{"compound": "amorphous InGaZnO4", "system": "O atom (neighbours Ga at 1.88 Å (which has 5 O), Zn at 2.08 Å (4 O), In at 2.12 Å (5 O), Zn at 2.44 Å (5 O)), defect-free, quenched sample 7, 1 eV broadening, energy scale calibrated to ZnO's measured peak", "method": "r2SCAN with half a core hole", "remark": "not checked against measurements; a learned potential made the glass", "O K-edge absorption cross section at the 1st of 2 peaks [Mb]": 1.17, "oxygen K-edge photoabsorption cross section at peak 2 of 2 [Mb]": 0.95}
{"compound": "non-crystalline In-Zn oxide of metal composition In:Zn = 1:3", "system": "O atom (neighbours In at 2.13 Å (which has 6 O), In at 2.15 Å (6 O), In at 2.16 Å (6 O), Zn at 2.28 Å (3 O); 3.62 Å from the defect) at an O vacancy (charge 0; the missing O was bonded to 1 In and 3 Zn; nearest metals Zn at 1.7 Å, Zn at 1.9 Å, In at 2.2 Å, Zn at 2.4 Å and Zn at 3.1 Å), broadened by 1 eV, energy scale aligned to the experimental peak of ZnO", "method": "r2SCAN with a full core hole", "remark": "not checked against measurements; a learned potential made the glass; it may ionize in a larger cell", "O K-edge absorption cross section at the 1st of 3 peaks [Mb]": 1.04, "oxygen K-edge photoabsorption cross section at peak 2 of 3 [Mb]": 0.84, "photoabsorption cross-section σ at the 3rd of 3 O K-edge peaks [Mb]": 0.35}
{"compound": "amorphous In-Ga-Zn oxide (In:Ga:Zn = 1:2:1)", "system": "O atom (neighbours Ga at 1.80 Å (which has 4 O), In at 2.14 Å (6 O), In at 2.15 Å (5 O)), defect-free, quenched sample 1, 1 eV broadening, energy scale calibrated to ZnO's measured peak", "method": "r2SCAN with a full core hole", "remark": "not checked against measurements; a learned potential made the glass", "O K-edge absorption cross section at the 1st of 2 peaks [Mb]": 0.95, "oxygen K-edge photoabsorption cross section at peak 2 of 2 [Mb]": 0.84}
{"compound": "amorphous 1:1:4 indium-gallium-zinc oxide", "system": "O atom (of a hydroxyl; neighbours Zn at 1.96 Å (which has 4 O), Zn at 2.01 Å (4 O), In at 2.36 Å (5 O); H at 0.980 Å; 0.98 Å from the defect) at interstitial H (charge +1; as a hydroxyl; nearest metals Zn at 2.3 Å, Zn at 2.4 Å, Zn at 2.5 Å, Zn at 2.6 Å and In at 2.7 Å), broadened by 1 eV, energy scale aligned to the experimental peak of ZnO", "method": "r2SCAN with a full core hole", "remark": "not checked against measurements; a learned potential made the glass", "O K-edge absorption cross section at the 1st of 2 peaks [Mb]": 1.36, "oxygen K-edge photoabsorption cross section at peak 2 of 2 [Mb]": 0.44}
{"compound": "amorphous In-Zn oxide (In:Zn = 1:1)", "system": "O atom (of a hydroxyl; neighbours In at 2.09 Å (which has 5 O), Zn at 2.21 Å (5 O), In at 2.24 Å (6 O); H at 1.005 Å; 1.0 Å from the defect) at interstitial H (charge +1; as a hydroxyl; nearest metals In at 2.5 Å, In at 2.7 Å, In at 2.7 Å, Zn at 2.8 Å and Zn at 2.9 Å), 1 eV broadening, energy scale calibrated to ZnO's measured peak", "method": "LAK with a full core hole on r2SCAN geometries", "remark": "not checked against measurements; a learned potential made the glass; includes a lasting rearrangement of the glass", "σ_abs at the only O K-edge peak [Mb]": 1.38}
{"compound": "amorphous 2:1:2 indium-gallium-zinc oxide", "system": "O atom (neighbours Ga at 1.95 Å (which has 4 O), Zn at 2.09 Å (4 O), In at 2.13 Å (5 O), In at 2.28 Å (6 O); 2.47 Å from the defect) at an O vacancy (charge +2; the missing O was bonded to 3 In; nearest metals In at 2.2 Å, In at 2.9 Å, In at 3.0 Å, Zn at 3.1 Å and Ga at 3.6 Å), broadened by 1 eV, energy scale aligned to the experimental peak of ZnO", "method": "LAK with a full core hole on r2SCAN geometries", "remark": "not checked against measurements; a learned potential made the glass", "O K-edge absorption cross section at the 1st of 2 peaks [Mb]": 1.03, "oxygen K-edge photoabsorption cross section at peak 2 of 2 [Mb]": 0.95}
{"compound": "amorphous In-Ga-Zn oxide (In:Ga:Zn = 2:1:1)", "system": "O atom (neighbours Zn at 1.94 Å (which has 4 O), In at 2.05 Å (6 O), In at 2.11 Å (6 O)), defect-free, quenched sample 4, 1 eV broadening, energy scale calibrated to ZnO's measured peak", "method": "r2SCAN with a full core hole", "remark": "not checked against measurements; a learned potential made the glass", "O K-edge absorption cross section at the 1st of 4 peaks [Mb]": 0.86, "oxygen K-edge photoabsorption cross section at peak 2 of 4 [Mb]": 0.59, "photoabsorption cross-section σ at the 3rd of 4 O K-edge peaks [Mb]": 0.64, "maximum cross-section of the 4th of 4 peaks in the O K-edge absorption spectrum [Mb]": 0.51}
{"compound": "amorphous In2O3", "system": "O atom (neighbours In at 2.12 Å (which has 6 O), In at 2.12 Å (5 O), In at 2.19 Å (5 O)), defect-free, quenched sample 1, 1 eV broadening, energy scale calibrated to ZnO's measured peak", "method": "r2SCAN with half a core hole", "remark": "not checked against measurements; a learned potential made the glass", "O K-edge absorption cross section at the 1st of 2 peaks [Mb]": 1.30, "oxygen K-edge photoabsorption cross section at peak 2 of 2 [Mb]": 0.95}
{"compound": "amorphous In-Ga-Zn oxide (In:Ga:Zn = 1:3:6)", "system": "O atom (neighbours Ga at 1.82 Å (which has 4 O), Ga at 1.84 Å (4 O), Zn at 2.12 Å (4 O); 2.24 Å from the defect) at an O vacancy (charge +2; the missing O was bonded to 1 Ga and 3 Zn; nearest metals Zn at 1.9 Å, Zn at 2.4 Å, Ga at 2.8 Å, Zn at 3.0 Å and Zn at 3.1 Å), 1 eV broadening, energy scale calibrated to ZnO's measured peak", "method": "LAK with a full core hole on r2SCAN geometries", "remark": "not checked against measurements; a learned potential made the glass", "O K-edge absorption cross section at the 1st of 4 peaks [Mb]": 0.90, "oxygen K-edge photoabsorption cross section at peak 2 of 4 [Mb]": 0.88, "photoabsorption cross-section σ at the 3rd of 4 O K-edge peaks [Mb]": 0.90, "maximum cross-section of the 4th of 4 peaks in the O K-edge absorption spectrum [Mb]": 0.42}
{"compound": "non-crystalline In-Ga oxide of metal composition In:Ga = 1:1", "system": "O atom (neighbours Ga at 1.83 Å (which has 4 O), Ga at 1.92 Å (4 O), In at 2.12 Å (5 O); 3.94 Å from the defect) at an O vacancy (charge +2; the missing O was bonded to 1 In and 2 Ga; nearest metals Ga at 1.7 Å, Ga at 1.8 Å, In at 2.1 Å, Ga at 3.0 Å and Ga at 3.2 Å), broadened by 1 eV, energy scale aligned to the experimental peak of ZnO", "method": "r2SCAN with a full core hole", "remark": "not checked against measurements; a learned potential made the glass", "O K-edge absorption cross section at the 1st of 3 peaks [Mb]": 1.14, "oxygen K-edge photoabsorption cross section at peak 2 of 3 [Mb]": 0.37, "photoabsorption cross-section σ at the 3rd of 3 O K-edge peaks [Mb]": 0.33}
{"compound": "amorphous In-Ga-Zn oxide (In:Ga:Zn = 5:1:3)", "system": "O atom (of a hydroxyl; neighbours Ga at 1.90 Å (which has 4 O), Zn at 1.99 Å (4 O); H at 0.966 Å; 0.97 Å from the defect) at interstitial H (charge +1; as a hydroxyl; nearest metals Ga at 2.4 Å, Zn at 2.5 Å, Zn at 2.6 Å, Zn at 3.1 Å and Ga at 3.2 Å), 1 eV broadening, energy scale calibrated to ZnO's measured peak", "method": "LAK with a full core hole on r2SCAN geometries", "remark": "not checked against measurements; a learned potential made the glass; includes a lasting rearrangement of the glass", "O K-edge absorption cross section at the 1st of 3 peaks [Mb]": 1.40, "oxygen K-edge photoabsorption cross section at peak 2 of 3 [Mb]": 0.83, "photoabsorption cross-section σ at the 3rd of 3 O K-edge peaks [Mb]": 0.43}
{"compound": "amorphous In-Ga-Zn oxide (In:Ga:Zn = 4:2:3)", "system": "O atom (neighbours Zn at 2.04 Å (which has 4 O), In at 2.16 Å (5 O), In at 2.25 Å (5 O), In at 2.27 Å (6 O); 2.88 Å from the defect) at an O vacancy (charge 0; the missing O was bonded to 2 In and 2 Ga; nearest metals Ga at 1.5 Å, Ga at 1.9 Å, In at 2.4 Å, In at 2.5 Å and Zn at 3.5 Å), 1 eV broadening, energy scale calibrated to ZnO's measured peak", "method": "LAK with a full core hole on r2SCAN geometries", "remark": "not checked against measurements; a learned potential made the glass; it may ionize in a larger cell", "O K-edge absorption cross section at the 1st of 2 peaks [Mb]": 1.20, "oxygen K-edge photoabsorption cross section at peak 2 of 2 [Mb]": 0.61}
{"compound": "amorphous 5:1:6 indium-gallium-zinc oxide", "system": "O atom (neighbours Zn at 1.96 Å (which has 4 O), Zn at 1.99 Å (5 O), Zn at 2.07 Å (4 O), In at 2.18 Å (5 O)), pristine, quenched model 4, 1 eV broadening, energies calibrated against the measured ZnO peak", "method": "r2SCAN with half a core hole", "remark": "not checked against measurements; a learned potential made the glass", "O K-edge absorption cross section at the 1st of 3 peaks [Mb]": 1.18, "oxygen K-edge photoabsorption cross section at peak 2 of 3 [Mb]": 0.61, "photoabsorption cross-section σ at the 3rd of 3 O K-edge peaks [Mb]": 0.61}
{"compound": "amorphous In-Ga-Zn oxide (In:Ga:Zn = 1:3:2)", "system": "O atom (neighbours Ga at 1.91 Å (which has 5 O), Zn at 1.94 Å (4 O), In at 2.02 Å (5 O)), defect-free, quenched sample 1, 1 eV broadening, energy scale calibrated to ZnO's measured peak", "method": "r2SCAN with half a core hole", "remark": "not checked against measurements; a learned potential made the glass", "O K-edge absorption cross section at the 1st of 2 peaks [Mb]": 0.90, "oxygen K-edge photoabsorption cross section at peak 2 of 2 [Mb]": 1.02}
{"compound": "amorphous 1:1:2 indium-gallium-zinc oxide", "system": "mean spectrum of 8 random O atoms, pristine, quenched model 1, 1 eV broadening, energies calibrated against the measured ZnO peak", "method": "r2SCAN with a full core hole", "remark": "not checked against measurements; a learned potential made the glass", "σ_abs at the only O K-edge peak [Mb]": 0.92}